DFT results

amorphous Si3N4 with surface densities of 4.3 NH2 and 4.3 NH per nm², (cyclopentadienyl)tris(dimethylamido)hafnium adsorbed on a full inhibitor layer of hexafluoroacetylacetone (enol) (bound by Hhfac + NH2* → C5HO2F6* + NH3; 1.7 per nm²), 1.16 nm² supercell, gas pressure 10 Pa by transition-state theory on r2SCAN+rVV10 (remark: not checked against measurements; one patch of a glass that a learned potential made; the slab has a lower form; with estimated vibrations) => log10 of the equilibrium fractional coverage by the intact molecule at 250 °C, ignoring reactions -9.2
clean W(110) surface, (cyclopentadienyl)tris(dimethylamido)hafnium adsorbed on a full inhibitor layer of hexafluoroacetylacetone (enol) (bound by Hhfac → C5HO2F6* + ½ H2; 2.0 per nm²), less one molecule per cell,, 1.48 nm² supercell, gas pressure 10 Pa by transition-state theory on r2SCAN+rVV10 (remark: not checked against measurements; with estimated vibrations) => log10 of the equilibrium fractional coverage by the intact molecule at 250 °C, ignoring reactions 0.0
amorphous SiO2 surface bearing 4.1 OH groups per nm², tricarbonyl(1,3-cyclohexadiene)ruthenium adsorbed on a full inhibitor layer of (dimethylamino)trimethylsilane (bound by SiMe3(NMe2) + H* → SiC3H9* + C2H7N; 2.8 per nm²), less one molecule per cell,, 1.45 nm² supercell, gas pressure 10 Pa by transition-state theory on HSE06-D3(BJ)//r2SCAN+rVV10 (remark: not checked against measurements; one patch of a glass that a learned potential made; the slab has a lower form; with estimated vibrations) => log10 of the equilibrium fractional coverage by the intact molecule at 250 °C, ignoring reactions -7.9
amorphous Ta2O5 surface bearing 4.7 OH groups per nm², bis(ethylcyclopentadienyl)ruthenium adsorbed on a full inhibitor layer of butanethiol (bound by BuSH + OH* → C4H9S* + H2O; 3.1 per nm²), less one molecule per cell,, 1.27 nm² supercell, gas pressure 10 Pa by transition-state theory on HSE06-D3(BJ)//r2SCAN+rVV10 (remark: not checked against measurements; one patch of a glass that a learned potential made; the slab has a lower form; with estimated vibrations) => log10 of the equilibrium fractional coverage by the intact molecule at 250 °C, ignoring reactions -0.3